| Crystal | Space group | Functional | Result |
|---|---|---|---|
| Rb3P2Br9 | P-3m1 | r2SCAN+rVV10 | mean net atomic charge of Rb from Bader analysis 0.87 e; mean net atomic charge of P from Bader analysis 0.86 e; mean net atomic charge of Br from Bader analysis -0.48 e |
| Sr2Pd3ZnAs4 | P-4m2 | r²SCAN | mean net atomic charge of Sr from Bader analysis 1.43 e; mean net atomic charge of Pd from Bader analysis -0.44 e; mean net atomic charge of Zn from Bader analysis 0.45 e; mean net atomic charge of As from Bader analysis -0.50 e |
| PdAsTe4 | P2/m | r2SCAN+rVV10 | mean net atomic charge of Pd from Bader analysis -0.13 e; mean net atomic charge of As from Bader analysis 0.12 e; mean net atomic charge of Te from Bader analysis 0.00 e |
| silver iridium sulfide (AgIr4S8) | C2/m | r²SCAN | mean net atomic charge of Ag from Bader analysis 0.44 e; mean net atomic charge of Ir from Bader analysis 0.60 e; mean net atomic charge of S from Bader analysis -0.35 e |
| WTeSe3Br | P-1 | r2SCAN+rVV10 | mean net atomic charge of W from Bader analysis 1.20 e; mean net atomic charge of Te from Bader analysis 0.26 e; mean net atomic charge of Se from Bader analysis -0.31 e; mean net atomic charge of Br from Bader analysis -0.51 e |
| CsAgTeF6 | P1 | r²SCAN | mean net atomic charge of Cs from Bader analysis 0.94 e; mean net atomic charge of Ag from Bader analysis 0.77 e; mean net atomic charge of Te from Bader analysis 2.76 e; mean net atomic charge of F from Bader analysis -0.74 e |
| HfNb2Mo | P4/mmm | r²SCAN | mean net atomic charge of Hf from Bader analysis 0.64 e; mean net atomic charge of Nb from Bader analysis 0.00 e; mean net atomic charge of Mo from Bader analysis -0.64 e |
| C4H2KN5O6 | P2_1/c | r2SCAN+rVV10 | mean net atomic charge of K from Bader analysis 0.90 e; mean net atomic charge of C from Bader analysis 0.60 e; mean net atomic charge of O from Bader analysis -0.54 e; mean net atomic charge of N from Bader analysis -0.15 e; mean net atomic charge of H from Bader analysis 0.36 e |
| HfPdPt6 intermetallic | P4/mmm | r²SCAN | mean net atomic charge of Hf from Bader analysis 2.01 e; mean net atomic charge of Pd from Bader analysis 0.13 e; mean net atomic charge of Pt from Bader analysis -0.36 e |
| Nb11W intermetallic | Immm | r²SCAN | mean net atomic charge of Nb from Bader analysis 0.09 e; mean net atomic charge of W from Bader analysis -1.04 e |
| lanthanum nickel carbide (La2Ni5C3) | P4/mbm | r²SCAN | mean net atomic charge of La from Bader analysis 1.56 e; mean net atomic charge of Ni from Bader analysis -0.06 e; mean net atomic charge of C from Bader analysis -0.94 e |
| lithium zinc fluoride (LiZn2F5) | Cmcm | r²SCAN | mean net atomic charge of Li from Bader analysis 0.92 e; mean net atomic charge of Zn from Bader analysis 1.52 e; mean net atomic charge of F from Bader analysis -0.79 e |
| CaHfZn17 | R3m | r²SCAN | mean net atomic charge of Ca from Bader analysis 1.34 e; mean net atomic charge of Hf from Bader analysis 1.46 e; mean net atomic charge of Zn from Bader analysis -0.16 e |
| rubidium lead chromium bromide (Rb3PbCr2Br9) | Cm | r2SCAN+U+rVV10 | mean net atomic charge of Rb from Bader analysis 0.88 e; mean net atomic charge of Pb from Bader analysis 1.18 e; mean net atomic charge of Cr from Bader analysis 1.29 e; mean net atomic charge of Br from Bader analysis -0.71 e |
| strontium magnesium antimonide (SrMgSb2) | Pnma | r2SCAN+rVV10 | mean net atomic charge of Sr from Bader analysis 1.41 e; mean net atomic charge of Mg from Bader analysis 1.54 e; mean net atomic charge of Sb from Bader analysis -1.48 e |
| PbIn2I6 | R3 | r2SCAN+rVV10 | mean net atomic charge of Pb from Bader analysis 1.03 e; mean net atomic charge of In from Bader analysis 0.94 e; mean net atomic charge of I from Bader analysis -0.48 e |
| cesium barium manganese hydride (CsBa2Mn2H11) | I4/mmm | r²SCAN | mean net atomic charge of Cs from Bader analysis 0.82 e; mean net atomic charge of Ba from Bader analysis 1.43 e; mean net atomic charge of Mn from Bader analysis 1.19 e; mean net atomic charge of H from Bader analysis -0.55 e |
| CaZrIrO6 | P-31c | r²SCAN | mean net atomic charge of Ca from Bader analysis 1.67 e; mean net atomic charge of Zr from Bader analysis 2.66 e; mean net atomic charge of Ir from Bader analysis 2.29 e; mean net atomic charge of O from Bader analysis -1.10 e |
| Fr2TeSe8 | P-1 | r2SCAN+rVV10 | mean net atomic charge of Fr from Bader analysis 0.81 e; mean net atomic charge of Te from Bader analysis 0.35 e; mean net atomic charge of Se from Bader analysis -0.25 e |
| La2YbNbO6 | P21/c | r²SCAN | mean net atomic charge of La from Bader analysis 2.07 e; mean net atomic charge of Yb from Bader analysis 1.74 e; mean net atomic charge of Nb from Bader analysis 2.41 e; mean net atomic charge of O from Bader analysis -1.38 e |
| Sc4RuRh2 | R-3m | r²SCAN | mean net atomic charge of Sc from Bader analysis 1.47 e; mean net atomic charge of Ru from Bader analysis -1.53 e; mean net atomic charge of Rh from Bader analysis -2.18 e |
| Ba3PdTe2O9 | P-3m1 | r²SCAN | mean net atomic charge of Ba from Bader analysis 1.62 e; mean net atomic charge of Pd from Bader analysis 1.01 e; mean net atomic charge of Te from Bader analysis 2.82 e; mean net atomic charge of O from Bader analysis -1.28 e |
| C14H13CuN2O6P | P-1 | r2SCAN+rVV10 | mean net atomic charge of N from Bader analysis -1.32 e; mean net atomic charge of H from Bader analysis 0.23 e; mean net atomic charge of Cu from Bader analysis 1.23 e; mean net atomic charge of C from Bader analysis 0.22 e; mean net atomic charge of P from Bader analysis 3.66 e; mean net atomic charge of O from Bader analysis -1.38 e |
| Ta4SiSe8 | F-43m | r²SCAN | mean net atomic charge of Ta from Bader analysis 1.45 e; mean net atomic charge of Si from Bader analysis 1.51 e; mean net atomic charge of Se from Bader analysis -0.91 e |